Computed values

- AlAsInP (#156): DFT (PBE) formation energy -0.4 eV per atom
- Ba2O6SnTi (#225): WC (remark: doubtful) hole mass (harmonic mean over directions) 1.106 m_e
- Mo4SeTe7 (P3m1), +0.5% biaxial strain in the (0001) plane: HSE06@PBE theoretical smallest direct gap 1.030 eV
- ordered Cd0.5Zn0.5Cl2 (#12): PBE+D3(BJ) volume 23 Å³ per atom